Calculated properties

compound	space group	case	expt.	theory	remark	result
monoclinic Al2Ga4As3I3	Cm, No. 8	-	-	rVV10	doubtful: the cell and its end members may not have kept one structure	mixing enthalpy with respect to Cm Ga2AsI and Cm Al2AsI -2.820 meV/atom
orthorhombic tantalum(V) oxide(010) slab	Cmmm, No. 65	slab thickness = 13.1 Å	bulk Ta2O5 (phase not stated): band gap = 3.9 eV	WC	-	calculated energy gap 0.91 eV